DFT results

Crystal, Symmetry, System, Theory, "ΔE_ads (molecularly adsorbed H2O, this calculation's functional) [eV]"
Cs3P2, C2/c, (1 1 -1) face, r2SCAN+rVV10, -0.95